First-principles data

SrCu2N2 in P2/m / PBE+D4 / calculated VBM–CBM gap: 0.0 eV